Simulation summary

| formula | symmetry | method | result |
|---|---|---|---|
| 1T-HfTe2 | P-3m1 | vdW-DF3-opt2 | near-Fermi-level density of states (DOS, window half-width ≈ 0.4 eV) 0.292 states/eV per atom |
| MnCoRuSn | #47 | SCAN+rVV10 | near-Fermi-level density of states (DOS, window half-width ≈ 0.4 eV) 0.638 states/eV per atom; spin polarisation of the electronic states near the Fermi level 0.07 %; largest atomic spin magnetic moment 3.694 μB |
| Y5Sc3O4 | #5 | HSE12 | near-Fermi-level density of states (DOS, window half-width ≈ 0.4 eV) 0.328 states/eV per atom; mixing enthalpy with respect to I41/amd Sc2O and I41/amd Y2O 48.51 meV/atom |
| AgSbAsF12 | P1 | r²SCAN+D3(BJ) | near-Fermi-level density of states (DOS, window half-width ≈ 0.4 eV) 0.201 states/eV per atom; Γ-point frequency of the computational cell's topmost phonon branch 749.7 cm⁻¹; mixing enthalpy with respect to P-1 AgSb2F12 and P-1 AgAs2F12 1.040 meV/atom |